{"compound": "R3m-phase InGaZnO4 doped on the Zn site at Ti/(Ti + Zn) = 11.1 at.% (1.4×10²¹ Ti atoms/cm³)", "system": "crystalline, separate Ga and Zn layers, periodic dopants (q = 0), undoped r2SCAN cell, w/o SOC", "method": "LAK on r²SCAN geometries", "remark": "not checked against measurements; one dopant per cell can't show mixed charge states", "number of free electrons per dopant": 1}
{"compound": "β-Ga2O3:Hf (C2/m, [Hf] = 9.5×10²⁰ cm⁻³, on 2.5% of Ga sites)", "system": "neutral dopants periodically arranged on sites with 6-fold oxygen coordination, undoped lattice constants from r2SCAN, SOC omitted", "method": "HSE06 on r²SCAN geometries", "remark": "not checked against measurements", "number of free electrons per dopant": 1, "calculated band gap of the undoped host [eV]": 4.151}
{"compound": "SnO2:H (P42/mnm, 3.12% of the O sublattice, [H] = 1.7×10²¹ cm⁻³)", "system": "neutral dopants arranged periodically, fixed undoped r2SCAN cell, without spin-orbit interaction", "method": "LAK on r²SCAN geometries", "remark": "not checked against measurements", "number of free electrons per dopant": 1}
{"compound": "R3m-phase InGaZnO4 doped on the Ga site at Ti/(Ti + Ga) = 25 at.% (3.1×10²¹ Ti atoms/cm³)", "system": "crystalline, separate Ga and Zn layers, periodic dopants (q = 0), undoped r2SCAN cell, w/o SOC", "method": "r2SCAN", "remark": "not checked against measurements; one dopant per cell can't show mixed charge states; dopant states pin the Fermi level, so the carrier count is an estimate", "number of free electrons per dopant": 0.52}
{"compound": "SiGe (F-43m) with P on 6.25% of the Si sites (1.5×10²¹ cm⁻³)", "system": "ordered alloy, periodic array of neutral dopants, at the undoped r2SCAN lattice, no spin-orbit coupling", "method": "r2SCAN", "remark": "not checked against measurements", "number of free electrons per dopant": 1}
{"compound": "Si (Fd-3m) with Sb on 0.463% of the Si sites (2.3×10²⁰ cm⁻³)", "system": "periodic array of neutral dopants, at the undoped r2SCAN lattice, no spin-orbit coupling", "method": "LAK on r²SCAN geometries", "remark": "not checked against measurements", "number of free electrons per dopant": 1}
{"compound": "β-Ga2O3:Nb (C2/m) with [Nb] = 3.2×10²¹ cm⁻³ (8.33% of the Ga sites)", "system": "neutral dopant in a periodic supercell, site coordinated by 6 O, undoped r2SCAN lattice parameters, C_s site symmetry, without SOC", "method": "TASK on r²SCAN geometries", "remark": "not checked against measurements; one dopant per cell can't show mixed charge states; dopant states pin the Fermi level, so the carrier count is an estimate", "number of free electrons per dopant": 0.03}
{"compound": "2H-MoSe2 (P63/mmc) with Re on 2% of the Mo sites (3.2×10²⁰ cm⁻³)", "system": "bulk layered crystal, periodic array of neutral dopants, at the undoped r2SCAN+rVV10 lattice, no spin-orbit coupling", "method": "r²SCAN on r²SCAN+rVV10 geometries", "remark": "not checked against measurements; one dopant per cell can't show mixed charge states", "number of free electrons per dopant": 1}
{"compound": "Si3Ge (P-4m2) with Bi on 2.08% of the Si sites (7.5×10²⁰ cm⁻³)", "system": "ordered alloy, periodic array of neutral dopants, site beside 2 Si and 2 Ge, at the undoped r2SCAN lattice, site symmetry mm2, no spin-orbit coupling", "method": "HSE06 on r²SCAN geometries", "remark": "not checked against measurements; another form is close in energy, and other methods may prefer it", "number of free electrons per dopant": 1}
{"compound": "R3m-phase InGaZnO4 doped on the Zn site at W/(W + Zn) = 11.1 at.% (1.4×10²¹ W atoms/cm³)", "system": "periodically doped crystal, Ga and Zn segregated by layer, neutral dopants in a C_s configuration, cell held at the pristine r2SCAN size and shape, no spin-orbit interaction", "method": "HSE06 on r²SCAN geometries", "remark": "not checked against measurements; one dopant per cell can't show mixed charge states", "number of free electrons per dopant": 2}
{"compound": "crystalline Si3Ge (P-4m2) with 7.5×10²⁰ cm⁻³ of As impurities at 2.08% Si-site occupancy", "system": "ordered alloy, periodic array of neutral dopants, site beside 2 Si and 2 Ge, at the undoped r2SCAN lattice, site symmetry mm2, no spin-orbit coupling", "method": "HSE06 on r²SCAN geometries", "remark": "not checked against measurements; another form is close in energy, and other methods may prefer it", "number of free electrons per dopant": 1}
{"compound": "Nb-substituted SnO2 (P42/mnm, 3.12% of the Sn sublattice, dopant concentration 8.6×10²⁰ cm⁻³)", "system": "neutral dopants arranged periodically, fixed undoped r2SCAN cell, without spin-orbit interaction", "method": "LAK on r²SCAN geometries", "remark": "not checked against measurements; one dopant per cell can't show mixed charge states; dopant states pin the Fermi level, so the carrier count is an estimate", "number of free electrons per dopant": 0.30}
{"compound": "bulk Ge (Fd-3m) containing Bi_Ge defects at a site fraction of 0.781% (3.4×10²⁰ cm⁻³)", "system": "neutral dopants in a periodic supercell, undoped r2SCAN lattice parameters, without SOC, CBM taken at L", "method": "r2SCAN", "remark": "not checked against measurements", "number of free electrons per dopant": 1}
{"compound": "β-Ga2O3:Hf (C2/m) with [Hf] = 3.2×10²¹ cm⁻³ (8.33% of the Ga sites)", "system": "neutral dopants periodically arranged on sites with 6-fold oxygen coordination, undoped lattice constants from r2SCAN, SOC omitted", "method": "TASK on r²SCAN geometries", "remark": "not checked against measurements", "number of free electrons per dopant": 1}
{"compound": "β-Ga2O3 (C2/m) with Ta on 2.5% of the Ga sites (9.5×10²⁰ cm⁻³)", "system": "periodic array of neutral dopants, site beside 6 O, at the undoped r2SCAN lattice, no spin-orbit coupling", "method": "TASK on r²SCAN geometries", "remark": "not checked against measurements; one dopant per cell can't show mixed charge states", "number of free electrons per dopant": 1}
{"compound": "bulk Si (Fd-3m) containing Bi_Si defects at a site fraction of 0.781% (3.9×10²⁰ cm⁻³)", "system": "neutral dopants arranged periodically, fixed undoped r2SCAN cell, without spin-orbit interaction", "method": "HSE06 on r²SCAN geometries", "remark": "not checked against measurements", "number of free electrons per dopant": 1, "calculated band gap of the undoped host [eV]": 1.143}